First-principles data

Q: What does PET-OMat-S+D3(BJ) (machine-learned potential) give for Cs₄Tl₄Te₄SeS [No. 2] ((001) plane strained biaxially by -2.25%)?
A: The energy relative to the unstrained cell is 1.405 meV/atom and the mean in-plane stress, positive in tension is -0.195 GPa.

Q: What does PET-OMat-S (machine-learned potential) give for MgYNi4 [F-43m] (+1% uniaxial strain along [110])?
A: The energy relative to the unstrained cell is 0.691 meV/atom and the uniaxial stress, positive in tension is 1.565 GPa.

Q: What does rigid-ion Morse (force field) give for rock-salt CaO [Fm-3m] (-2.4% biaxial strain in the (110) plane)?
A: The energy relative to the unstrained cell is 11.47 meV/atom and the mean in-plane stress, positive in tension is -5.843 GPa.

Task: estimate the rev-vdW-DF2 result for CN₆O [No. 62] (+2.25% biaxial (001) strain at constant perpendicular cell length) (remark: doubtful: the pseudopotential, basis or grid may have caused an error).
Answer: energy relative to the unstrained cell 0.198 meV/atom and mean in-plane stress, positive in tension 0.491 GPa

Q: What does EAM (force field) give for Ti₅Ta [No. 189] (-2.4% axial strain in the [0001] direction)?
A: The energy relative to the unstrained cell is 5.759 meV/atom and the uniaxial stress, positive in tension is -4.239 GPa.

Q: What does PET-OMat-S (machine-learned potential) give for CaLa₂RhO₆ [No. 148] ((0001) plane strained biaxially by -2.25%)?
A: The energy relative to the unstrained cell is 10.64 meV/atom and the mean in-plane stress, positive in tension is -5.462 GPa.

Q: What does CHGNet 0.3.0 (machine-learned potential) give for Ge₃Si [No. 11] ((001) plane strained biaxially by -2%)?
A: The energy relative to the unstrained cell is 3.518 meV/atom and the mean in-plane stress, positive in tension is -1.194 GPa.

Task: estimate the PET-OMat-S (machine-learned potential) result for NiAu₈ [No. 139] (-2% axial strain in the [100] direction).
Answer: energy relative to the unstrained cell 0.612 meV/atom and uniaxial stress, positive in tension -0.619 GPa

Task: estimate the DFT (PBEsol) result for BaCuSb [No. 194] ((10-10) plane strained biaxially by +1%).
Answer: energy relative to the unstrained cell 1.468 meV/atom and mean in-plane stress, positive in tension 0.877 GPa

Q: What does CHGNet 0.3.0 (machine-learned potential) give for Ni₄In₃Sn₂Sb [No. 156] ((0001) plane strained biaxially by -2.4%)?
A: The energy relative to the unstrained cell is 3.926 meV/atom and the mean in-plane stress, positive in tension is -1.052 GPa.

Task: estimate the SevenNet-l3i5 (machine-learned potential) result for CoNi₃GeSi₃ [No. 146] ((0001) plane strained biaxially by -1.5%).
Answer: energy relative to the unstrained cell 3.273 meV/atom and mean in-plane stress, positive in tension -2.954 GPa

Q: What does PET-OMat-S (machine-learned potential) give for L12 VCo₃ ((001) plane strained biaxially by +1.6%)?
A: The energy relative to the unstrained cell is 5.270 meV/atom and the mean in-plane stress, positive in tension is 4.678 GPa.